First-principles data

With B2GP-PLYP-D3(BJ)//ωB97X-D3(BJ), we obtain for the gas-phase dissociative ionization e⁻ + SnMeF → SnF⁺ + CH3 + 2 e⁻ (remark: not checked against measurements) a minimum energy thermochemically required for the reaction at 0 K of 9.58 eV.
With ωB97M-V//ωB97X-D3(BJ), we obtain for the gas-phase dissociative ionization e⁻ + C6H5Br → Ph + Br⁺ + 2 e⁻ (parent molecule: bromobenzene) a minimum energy thermochemically required for the reaction at 0 K of 15.18 eV.
Calculations on the gas-phase dissociative ionization e⁻ + ZrCl2(OtBu) → ZrCl(OtBu)⁺ + Cl + 2 e⁻ with B2GP-PLYP-D3(BJ)//ωB97X-D3(BJ) (remark: not checked against measurements) yield a minimum energy thermochemically required for the reaction at 0 K of 11.63 eV.
Calculations on the reaction NiHCl(g) + e⁻ → NiH⁺(g) + Cl⁻(g) + e⁻ with r²SCAN-D4//ωB97X-D3(BJ) (remark: not checked against measurements) yield a minimum energy thermochemically required for the reaction at 0 K of 8.67 eV.
With B2GP-PLYP-D3(BJ)//ωB97X-D3(BJ), we obtain for the gas-phase dissociative ionization e⁻ + HfI(NMe2)3 → Hf(NMe2)3⁺ + I + 2 e⁻ (remark: not checked against measurements) a minimum energy thermochemically required for the reaction at 0 K of 9.60 eV.
Calculations on the gas-phase dissociative electron attachment e⁻ + BuPO3H2 → CH3CH2CH2CH2PO2OH + H⁻ (parent molecule: butylphosphonic acid) with PBE0-D3(BJ)//ωB97X-D3(BJ) (remark: not checked against measurements) yield a minimum energy thermochemically required for the reaction at 0 K of 4.01 eV.
With CCSD(T)//ωB97X-D3(BJ), we obtain for the gas-phase dissociative electron attachment e⁻ + AlH2(tBu) → AlH2⁻ + tBu (remark: not checked against measurements) a minimum energy thermochemically required for the reaction at 0 K of 1.83 eV.
Calculations on dissociative electron attachment to gas-phase CrOCl<sub>2</sub> yielding Cl⁻ and CrOCl with CCSD(T)//ωB97X-D3(BJ) (remark: not checked against measurements; some of this molecule's thresholds have a large triples correction) yield a minimum energy thermochemically required for the reaction at 0 K of 0.22 eV.
Calculations on the gas-phase dissociative ionization e⁻ + Nb(NMe2)4 → Nb(NMe2)3⁺ + NMe2 + 2 e⁻ with PBE0-D3(BJ)//ωB97X-D3(BJ) (remark: not checked against measurements) yield a minimum energy thermochemically required for the reaction at 0 K of 8.52 eV.
With r²SCAN-D4//ωB97X-D3(BJ), we obtain for the gas-phase reaction e + Cr(OH)<sub>2</sub> → OH⁺ + Cr(OH) + 2e (remark: not checked against measurements) a minimum energy thermochemically required for the reaction at 0 K of 17.04 eV.
Calculations on the electron-induced loss of a singly charged bromine cation from gas-phase TeBr<sub>3</sub> leaving neutral TeBr<sub>2</sub> and 2 free electrons with PBE0-D3(BJ)//ωB97X-D3(BJ) (remark: not checked against measurements) yield a minimum energy thermochemically required for the reaction at 0 K of 13.05 eV.
With CCSD(T)//ωB97X-D3(BJ), we obtain for the reaction AuI<sub>2</sub>(g) + e⁻ → AuI⁺(g) + I⁻(g) + e⁻ (remark: not checked against measurements) a minimum energy thermochemically required for the reaction at 0 K of 7.87 eV.
Calculations on the gas-phase ion-pair formation e⁻ + WO2Et2 → WO2Et⁻ (rearranged) + C2H5⁺ + e⁻ with PBE0-D3(BJ)//ωB97X-D3(BJ) (remark: not checked against measurements) yield a minimum energy thermochemically required for the reaction at 0 K of 8.37 eV.
Calculations on the gas-phase ion-pair formation e⁻ + NMe2 → MeN=CH2⁺ + H⁻ + e⁻ (parent molecule: dimethylaminyl radical) with ωB97M-V//ωB97X-D3(BJ) (remark: not checked against measurements) yield a minimum energy thermochemically required for the reaction at 0 K of 9.68 eV.
With B2GP-PLYP-D3(BJ)//ωB97X-D3(BJ), we obtain for dissociative electron capture by gaseous SiF<sub>2</sub>(OSiH<sub>3</sub>) to give SiF(OSiH<sub>3</sub>)⁻ and atomic fluorine (remark: not checked against measurements) a minimum energy thermochemically required for the reaction at 0 K of 4.38 eV.
Calculations on dissociative electron attachment to gas-phase SiFClBrI yielding Br⁻ and SiFClI with PBE0-D3(BJ)//ωB97X-D3(BJ) (remark: not checked against measurements) yield a minimum energy thermochemically required for the reaction at 0 K of 0.57 eV.
With ωB97M-V//ωB97X-D3(BJ), we obtain for the gas-phase dissociative electron attachment e⁻ + TeMe → Te⁻ + CH3 (remark: not checked against measurements) a minimum energy thermochemically required for the reaction at 0 K of 0.36 eV.
With PBE0-D3(BJ)//ωB97X-D3(BJ), we obtain for the gas-phase ion-pair formation e⁻ + MoOCl(OMe) → MoCl(OMe)⁺ + O⁻ + e⁻ (remark: not checked against measurements) a minimum energy thermochemically required for the reaction at 0 K of 12.55 eV.
With PBE0-D3(BJ)//ωB97X-D3(BJ), we obtain for the gas-phase dissociative ionization e⁻ + Pd(allyl)(OH) → Pd(allyl)⁺ + OH + 2 e⁻ (remark: not checked against measurements) a minimum energy thermochemically required for the reaction at 0 K of 9.65 eV.
Calculations on the reaction TaOI<sub>2</sub>(g) + e⁻ → TaI<sub>2</sub>⁺(g) + O⁻(g) + e⁻ with CCSD(T)//ωB97X-D3(BJ) (remark: not checked against measurements) yield a minimum energy thermochemically required for the reaction at 0 K of 14.18 eV.
Calculations on the gas-phase dissociative electron attachment e⁻ + MoOCl(OtBu) → MoCl(OtBu) + O⁻ with r²SCAN-D4//ωB97X-D3(BJ) (remark: not checked against measurements) yield a minimum energy thermochemically required for the reaction at 0 K of 5.36 eV.
With PBE0-D3(BJ)//ωB97X-D3(BJ), we obtain for the gas-phase dissociative ionization e⁻ + VOBr → VBr + O⁺ + 2 e⁻ (remark: not checked against measurements) a minimum energy thermochemically required for the reaction at 0 K of 20.03 eV.
Calculations on the gas-phase ion-pair formation e⁻ + YCl2(OEt) → YCl(OEt)⁺ + Cl⁻ + e⁻ with B2GP-PLYP-D3(BJ)//ωB97X-D3(BJ) (remark: not checked against measurements) yield a minimum energy thermochemically required for the reaction at 0 K of 7.67 eV.
Calculations on the gas-phase dissociative ionization e⁻ + GaMe2(AsH3) → GaMe2⁺ + AsH3 + 2 e⁻ with r²SCAN-D4//ωB97X-D3(BJ) (remark: not checked against measurements) yield a minimum energy thermochemically required for the reaction at 0 K of 6.28 eV.